{"formula": "CrNbSe4", "case": "isolated sheet, +1.2% biaxial strain in its plane", "xc": "hybrid DFT (HSE06)", "remark": "doubtful: this k-mesh is coarse for a metal", "work function [eV]": 5.5}
{"formula": "NbSeS", "case": "isolated sheet, on the lattice of MoSeS", "xc": "DFT-PBE", "remark": "doubtful", "work function [eV]": 5.5}
{"formula": "HfSiTe", "case": "sheet, +2% biaxial strain in its plane", "xc": "MS2", "work function [eV]": 4.9}
{"formula": "Nb2WMoS6Se2", "case": "isolated sheet, +1.5% biaxial strain in its plane", "xc": "MS2", "work function [eV]": 6.1}